Computed values

formula  symmetry  system  method  remark  result
bare Pt(111)  -  surface Pt atom (bonded to H and 9 Pt, and to B of the adsorbate; 0.1 Å above the adsorbate-free surface's top heavy atom; one of 2 alike) beside reacted B2H6 (split into B2H3 (on Pt) and 3 × H (on Pt)), coverage 0.94 per nm²  r2SCAN on r2SCAN+rVV10 geometries  other products may be lower  Bader charge on Pt in the ground state -0.20 e; q_Bader(Pt) with the core hole (hole charge included) -0.11 e
an extra Pt atom in amorphous Ni55W45  -  relaxed from the largest voids, mean over sites  DFT-r2SCAN  a learned potential made the glass  QB(Pt), relaxed site -0.96 e; Bader volume of Pt at its equilibrium site 17.8 Å3; Pt magnetic moment at the energy minimum 0 μ_B; d_min(Pt–X) at rest, X = any neighbouring atom 2.50 Å
platinum interstitial in amorphous Ru₅₀Ti₅₀  -  relaxation started from the biggest holes in the network, averaged over sites  DFT-r2SCAN  a learned potential made the glass  Bader charge of Pt at the saddle point of the lowest-barrier hop -1.46 e; volume enclosed by the zero-flux surfaces around Pt at the lowest-barrier hop's saddle point 22.1 Å3; atomic magnetic moment of Pt at the saddle of the minimum-barrier hop 0 μ_B; first-neighbor distance of Pt at the saddle of the hop with the lowest activation energy 2.44 Å
an extra Pt atom in amorphous Si3N4  -  charge 0, mean over cells  DFT-r2SCAN  a learned potential made the glass; the guest binds to a flaw of the glass in some cells  q_Bader(Pt) at the starting point of migration -0.34 e; initial-state total magnetic moment for migration 0.0 μ_B; Pt nearest-neighbor distance before migration 2.04 Å; deformation energy of the glass, initial site of the hop 1.78 eV
VN  P6̄m2  Ptᵢ diffusion  DFT-r2SCAN  -  net atomic charge of Pt from Bader analysis, lowest-energy state 0.08 e; magnetic moment of the platinum atom in the minimum-energy configuration 0 μ_B; ground-state relaxation volume 24.7 Å3; closest Pt-N contact in the lowest-energy structure 1.98 Å; closest Pt-V contact in the lowest-energy structure 2.19 Å
RuSi  Pm3̄m  Pt_Si  DFT-r2SCAN  -  net Bader charge of platinum -0.54 e; μ(Pt) 0 μ_B; relaxation volume 5.2 Å3; shortest Pt-Ru interatomic distance 2.61 Å; shortest Pt-Si interatomic distance 2.90 Å